Calculated properties

We ran rev-vdW-DF2 on CH3OH adsorbed on the (211) face of rhodium with an existing adlayer of 1.7 acac/nm² (1.78 nm² cell, acac: acetylacetonate) and found that its shortest O–Rh bond length between adsorbate and surface is 2.17 Å, its C-H bond length of the adsorbed species is 1.10 Å, its C-O bond length of the adsorbed species is 1.44 Å and its O-H bond length of the adsorbed species is 1.01 Å.